Computed values

compound	symmetry	functional	result
cubic ZnRhRuTa	F-43m	DFT (r2SCAN)	states at the Fermi level per eV per atom of its element (Ta 5d) 0.063; states at the Fermi level per eV per atom of its element (Ru 4d) 0.14; states at the Fermi level per eV per atom of its element (Rh 4d) 0.11; states at the Fermi level per eV per atom of its element (Zn 3d) 0.002
orthorhombic CuNi$_{3}$	Pmmm	DFT (r2SCAN)	states at the Fermi level per eV per atom of its element (Ni 3d) 1.22; states at the Fermi level per eV per atom of its element (Cu 3d) 0.27